Computed values

When the aqueous conversion of [Zn(NO3)(H2O)5]⁺ (octahedral, singlet, ligand bound by 1 O) to [Zn(NO3)(H2O)4]⁺ (octahedral, singlet, ligand bound by 2 O) (balanced by liquid water; ligand, in any protonation state: nitrate) is calculated with PBE0-D3(BJ)/SMD//B3LYP-D4 with no outer waters (remark: not checked against measurements), the standard Gibbs free energy change at 25 °C is -4.0 kJ mol⁻¹. We ran LC-ωPBE-D3(BJ)/SMD//B3LYP-D4 with no outer waters on the aqueous conversion of [Ga(C2H3N3)(OH)(H2O)4]²⁺ (octahedral, singlet, ligand bound by 1 ring N, protonated at ring N) to [Ga(C2H3N3)(OH)(H2O)3]²⁺ (trigonal bipyramidal, singlet, ligand bound by 1 ring N, protonated at ring N) (balanced by liquid water; ligand, in any protonation state: 1,2,3-triazole) (remark: not checked against measurements) and found that its standard Gibbs free energy change at 25 °C is 11.1 kJ mol⁻¹. When the aqueous conversion of [Ga(C6H6O7)(H2O)4]⁺ (octahedral, singlet, ligand bound by 1 alcohol O and 1 carboxyl O, protonated at carboxyl O ×2) to [Ga(C6H7O7)(OH)(H2O)3]⁺ (octahedral, singlet, ligand bound by 1 alcohol OH and 1 carboxyl O, protonated at carboxyl O ×2 and coordinated alcohol O) (balanced by liquid water; ligand, in any protonation state: citrate) is calculated with ωB97M-V/SMD//B3LYP-D4 with no outer waters (remark: not checked against measurements), the standard Gibbs free energy change at 25 °C is 11.5 kJ mol⁻¹. We ran ωB97M-V/SMD//B3LYP-D4 with no outer waters on the aqueous conversion of [MoF(OH)3(H2O)2] (distorted octahedral, triplet) to [MoOF(OH)(H2O)2] (square pyramidal, singlet) (stoichiometry completed with H₂O(l)) (remark: not checked against measurements) and found that its standard Gibbs free energy change at 25 °C is 20.7 kJ mol⁻¹.